Crystal & Symmetry & Method & Interband contribution to ε$_{2}$ at 3 eV & Interband contribution to ε$_{2}$ at 5 eV \\
\hline
orthorhombic CaAg$_{2}$Ga & Pnma, #62 & DFT (r2SCAN) & 7.8 & 4.7 \\